DFT results

According to r²SCAN + T-matrix and Boltzmann transport, Br on O's site in MgO in Fm-3m (charge +1, no free-carrier scattering, 1e20 defects/cm³) (remark: this method missed its lab check on dopants that give free carriers) has a phonon thermal conductivity at 300 K with the defect's mass mismatch but unchanged force constants of 44.6 W m-1 K-1.

At the HSE06 (partly with r²SCAN force constants) + T-matrix and Boltzmann transport level, iron on the carbon site in 3C-silicon carbide in F-43m, #216 (charge +1, 1 unpaired electron, Fe relaxed off the site, like an interstitial beside a vacancy, no free-carrier scattering, 1e20 defects/cm³) (remark: the same calculation in r2SCAN missed its lab check on dopants that give free carriers; leaves out scattering by the defect's spin or reorientation; may not be converged in the phonon mesh; from a small supercell, whose images affect the defect strongly) shows a phonon thermal conductivity at 300 K with the defect's mass mismatch but unchanged force constants of 286 W m-1 K-1.

At the PBEsol (partly with r²SCAN force constants) + T-matrix and Boltzmann transport level, scandium on the aluminum site in wurtzite aluminum nitride in P6<sub>3</sub>mc, #186 (neutral, 1e20 defects/cm³) (remark: the same calculation in r2SCAN missed its lab check) shows an in-plane (⊥ c) lattice thermal conductivity at 300 K of 189 W m-1 K-1 and a phonon thermal conductivity parallel to the c-axis at T = 300 K of 177 W m-1 K-1.

According to PBEsol (partly with r²SCAN force constants) + T-matrix and Boltzmann transport, chromium on the gallium site in rhombohedral indium gallium zinc oxide in R3m, #160 (ordered model, charge +1, 2 unpaired electrons, no free-carrier scattering, 1e20 defects/cm³) (remark: the same calculation in r2SCAN missed its lab check on dopants that give free carriers; the defect's scattering is probably a little low; leaves out scattering by the defect's spin or reorientation; the real, disordered material conducts heat much less well) has an in-plane (⊥ c) lattice thermal conductivity at 300 K of 24.4 W m-1 K-1 and a phonon thermal conductivity parallel to the c-axis at T = 300 K of 18.2 W m-1 K-1.